First-principles data

We ran LDA on a (001) slab of monoclinic Hf2 N2 O1 (C2/c) (4.8 Å film) (remark: doubtful: it includes the strain energy of another functional's geometry) and found that its surface energy per unit area is 2.38 J/m^2.
When a (11-20) slab of trigonal Mg3 S1 Se1 Te1 (P3m1) (8.5 Å film) is calculated with PBEsol, the surface energy per unit area is 0.41 J/m^2.